Calculated properties

When an ordered monolayer of the thiol C18H38S (R-SH → RS* + ½ H2, R = octadecyl) on bare (0001)-oriented ruthenium surface (molecules packed at 3.97 per nm², 1 to a cell) is calculated with rev-vdW-DF2, the number of tail bonds in the gauche conformation is 0 per cell, the average number of bonds anchoring the adsorbate to the surface is 2 per molecule and the mean bond length between adsorbate S and surface Ru is 2.36 angstrom.
When an ordered monolayer of the phosphonic acid C11H25O3P (R-PO(OH)2 → RPO3H* + ½ H2, R = undecyl) on bare Ag(111) (4.63 molecules per nm², 1 per cell) is calculated with rev-vdW-DF2, the number of tail bonds in the gauche conformation is 0 per cell, the average number of bonds anchoring the adsorbate to the surface is 3 per molecule and the mean bond length between adsorbate O and surface Ag is 2.40 angstrom.
We ran rev-vdW-DF2 on an ordered monolayer of the phosphonic acid C11H26NO3P (R-PO(OH)2 → RPO3H* + ½ H2, R = 11-aminoundecyl) on bare (111)-oriented platinum surface (molecules packed at 3.75 per nm², 1 to a cell) and found that its number of tail bonds in the gauche conformation is 0 per cell, its average number of bonds anchoring the adsorbate to the surface is 2 per molecule and its mean bond length between adsorbate O and surface Pt is 2.17 angstrom.
When an ordered monolayer of the phosphonic acid C10H6F17O3P (R-PO(OH)2 → RPO3H* + H*, R = 1H,1H,2H,2H-perfluorodecyl, H* on a surface anion) on adsorbate-free rutile-type SnO₂(110) (molecules packed at 2.33 per nm², 1 to a cell) is calculated with rev-vdW-DF2 (remark: sensitive to the slab's thickness; protons moved, so the layer isn't quite the equation's product), the number of tail bonds in the gauche conformation is 0 per cell, the average number of bonds anchoring the adsorbate to the surface is 2 per molecule and the mean bond length between adsorbate O and surface Sn is 2.08 angstrom.
When an ordered monolayer of the phosphonic acid C12H27O3P (R-PO(OH)2 → RPO3H* + ½ H2, R = dodecyl) on bare Ni(111) (4.81 molecules per nm², 1 per cell) is calculated with rev-vdW-DF2, the number of tail bonds in the gauche conformation is 0 per cell, the average number of bonds anchoring the adsorbate to the surface is 2 per molecule and the mean bond length between adsorbate O and surface Ni is 1.97 angstrom.